GGA-PBEsol predicts that MgP in No. 189 has a mean density of states in a window of roughly ±0.4 eV centred on EF of 0.204 states/eV per atom.